Simulation summary

tetragonal IrGa4Al in I4/mcm; HSE06; bulk modulus K: 110 GPa